{"formula": "amorphous HfO2 with 6.7 OH per nm²", "case": "reaction C11H19O2* + H2O → Hthd + OH* at a full inhibitor layer of 2,2,6,6-tetramethyl-3,5-heptanedione (enol) (bound by Hthd + OH* → C11H19O2* + H2O; 1.7 per nm²), 1.19 nm² cell", "xc": "r²SCAN+rVV10", "remark": "crowded by its periodic images; one patch of a glass that a learned potential made", "Bader charge of the reacting Hf atom at the transition state [e]": 2.72, "Bader charge of the reacting H atom at the transition state [e]": 0.65}